triclinic Hg6SeS5 (P1, no. 1) by r2SCAN+D3(BJ) (remark: doubtful) => mh* (harmonic average over directions) 1.170 m_e
triclinic Zn4CdBeS2TeSe3 (P1, no. 1) by LDA => mh* (harmonic average over directions) 0.265 m_e
monoclinic CaICl (C2/m, no. 12) by r2SCAN+rVV10 (remark: doubtful) => mh* (harmonic average over directions) 1.045 m_e
rhombohedral Cd5S2Se2Te (R3m, no. 160) by r²SCAN => mh* (harmonic average over directions) 0.289 m_e
monoclinic ScYLi2Se3S (Pm, no. 6) by PBEsol => mh* (harmonic average over directions) 0.585 m_e, shear modulus (VRH average) 31.04 GPa, VRH Young's modulus 76.80 GPa, maximum phonon frequency at Γ (simulation cell) 314.2 cm⁻¹, mixing energy relative to Li2YScSe4 and Li2YScS4 in the P2/m structure 1.940 meV atom⁻¹, isotropic Poisson ratio (VRH) 0.237
monoclinic GaBa2K2BO6 (Cm, no. 8) by SCAN (remark: doubtful) => mh* (harmonic average over directions) 5.620 m_e
rhombohedral Ba2KO6At (R-3, no. 148) by r²SCAN => mh* (harmonic average over directions) 2.267 m_e
tetragonal Cd3BeSe4 (I-42m, no. 121) by N12 => mh* (harmonic average over directions) 0.249 m_e, shear modulus (VRH average) 22.98 GPa, VRH Young's modulus 60.58 GPa, stiffness matrix element C11 75.82 GPa, stiffness matrix element C12 45.67 GPa
YAgHfS4 (Imma) by PBEsol => mh* (harmonic average over directions) 0.350 m_e, shear modulus (VRH average) 25.00 GPa, VRH Young's modulus 67.27 GPa, isotropic Poisson ratio (VRH) 0.345, speed of sound (longitudinal, polycrystalline) 4.469 km/s
tetragonal K2RbCsOI2 (I4mm, no. 107) by N12 (remark: doubtful) => mh* (harmonic average over directions) 2.118 m_e
monoclinic LaAcCs2TeS3 (Pm, no. 6) by mBJ (remark: doubtful) => mh* (harmonic average over directions) 0.945 m_e
trigonal MgLiNaS2 (P3m1, no. 156) by r²SCAN (remark: doubtful) => mh* (harmonic average over directions) 1.105 m_e